Simulation summary

r2SCAN+rVV10 with HSE06 band edges gives the GaS(0001) (P63/mmc)/La2O2Te(101) (I4/mmm) heterointerface a VBM of the film relative to the substrate of -1.84 eV and a CBM of the film relative to the substrate of -2.18 eV.

r2SCAN+rVV10 predicts that the Ba2CaWO6(001) (I4/m)/ScF3(100) (Pm-3m) interface has an ideal work of separation of 1.70 J/m^2, a smallest cross-interface atomic separation of 1.96 Å and an interface dipole potential step ΔV of -4.22 eV.

r2SCAN+rVV10 with HSE06 band edges gives AlInN2(010) (Pmc21) [wurtzite (10-10)] with a ZrN(100) (Fm-3m) overlayer (remark: this method failed a lab check: a barrier's change between two metals on one substrate) an n-SBH of 0.60 eV and a p-SBH of 1.92 eV.

DFT-HSE06 predicts that Te_Ge at the GaAs/Ge(001) heterointerface (1.55×10¹⁴ per cm²) has a segregation energy relative to bulk germanium of -0.29 eV.

r2SCAN with hybrid band edges predicts that the interface between amorphous B0.8Ta0.2O1.7 and GaN (remark: a learned potential made the glass) has a valence band offset (barrier for holes from the semiconductor into the insulator) of 2.038 eV.

r2SCAN+rVV10 with HSE06 band edges gives the Se(10-10) (P3121)/BaTiO3(11-20) (R3m) heterointerface a VBM of the film relative to the substrate of 1.50 eV and a CBM of the film relative to the substrate of -0.59 eV.

a dielectric-dependent hybrid with spin–orbit coupling gives the interface of SrHf0.25Ti0.75O3 with YScO3 on a (001) SrTiO3 substrate a VBM of the first layer relative to the second layer of 0.040 eV, a calculated energy gap of the first layer of 3.752 eV and a calculated energy gap of the second layer of 6.835 eV.

DFT-r2SCAN predicts that SiO2(amorphous)/HfO2(largely crystalline) with a layer of 50% Al–50% Zr mixed oxide (remark: a learned potential made the glass) has a ΔVt of 0.092 V, a thickness gain of 2.309 Å and a per-cation energy referenced to the corresponding crystalline oxide of 0.430 eV.

r2SCAN+rVV10 predicts that the Os(0001)–Ta-ended TaN(0001) (tungsten carbide type) interface has an ideal work of separation of 6.60 J/m^2, a W_adh (upper limit 2 × metal surface energy) of 6.60 J/m^2, an angle of contact of 36 degrees and a separation between the metal and substrate slabs of 2.30 Å.

DFT-r2SCAN gives ScPt on ZnSe(110) an interfacial energy σ of -0.22 J/m^2.

r2SCAN with HSE06 band edges gives the HfZn2/Si(001) interface (remark: this method failed its lab check) an n-SBH of 0.25 eV and a p-SBH of 0.87 eV.

r2SCAN+rVV10 predicts that Pm-3m Na3OCl(100) on I-4 Cu2ZnGeTe4(001) has an ideal work of separation of 1.09 J/m^2, a smallest cross-interface atomic separation of 1.81 Å and an interface dipole potential step ΔV of -1.93 eV.